Computed values

* gas-phase ion-pair formation e⁻ + Si(SiMe3)F2 → Si(SiMe3)F⁺ + F⁻ + e⁻: PBE0-D3(BJ)//ωB97X-D3(BJ) (remark: not checked against measurements) 0 K thermochemical limit for the reaction 9.55 eV
* the gas-phase ion-pair formation e⁻ + LaOCl → LaO⁺ + Cl⁻ + e⁻: ωB97M-V//ωB97X-D3(BJ) (remark: not checked against measurements) 0 K thermochemical limit for the reaction 6.53 eV
* gas-phase dissociative ionization e⁻ + AsH2(NMe2) → AsH2⁺ + NMe2 + 2 e⁻: r2SCAN-D4//ωB97X-D3(BJ) (remark: not checked against measurements) 0 K thermochemical limit for the reaction 11.69 eV
* the gas-phase dissociative ionization e⁻ + SiMe3(iPr) → SiMe2(iPr)⁺ + CH3 + 2 e⁻: CCSD(T)//ωB97X-D3(BJ) (remark: not checked against measurements) 0 K thermochemical limit for the reaction 10.09 eV
* gas-phase DEA reaction SiHI$_{2}$ + e⁻ → SiI$_{2}$ + H⁻: ωB97M-V//ωB97X-D3(BJ) (remark: not checked against measurements) 0 K thermochemical limit for the reaction 1.24 eV
* gas-phase dissociative ionization e⁻ + Nb(NtBu)H3 → Nb(NtBu)H2 + H⁺ + 2 e⁻: CCSD(T)//ωB97X-D3(BJ) (remark: not checked against measurements; some of this molecule's thresholds have a large triples correction) 0 K thermochemical limit for the reaction 16.68 eV
* gas-phase dissociative ionization e⁻ + LaH(vinyl)2 → La(vinyl)2⁺ + H + 2 e⁻: r2SCAN-D4//ωB97X-D3(BJ) (remark: not checked against measurements) 0 K thermochemical limit for the reaction 7.67 eV
* gas-phase dissociative ionization e⁻ + Hnacnac → nacnac + H⁺ + 2 e⁻, parent molecule: N,N'-dimethyl-2,4-pentanediimine (enamine), nacnac: the neutral radical of the N,N'-dimethyl-2,4-pentanediiminato ligand: PBE0-D3(BJ)//ωB97X-D3(BJ) 0 K thermochemical limit for the reaction 17.45 eV